Calculated properties

Sc4SbTe4 (space group C2/m) | r2SCAN | unit cell dimension a: 13.81 Å | b-axis lattice constant: 4.140 Å | lattice constant c: 10.19 Å | ρ: 5.347 g/cm3 | average nearest-neighbour interatomic distance: 2.914 Å | angle between the a and c axes of the conventional cell: 120.1 degrees
TiIr5(100) slab (space group Cmmm), 7.6 Å film | r2SCAN | average nearest-neighbour interatomic distance: 2.618 Å | film thickness measured between the outermost atomic centers: 5.707 Å | minimum interatomic distance: 2.602 Å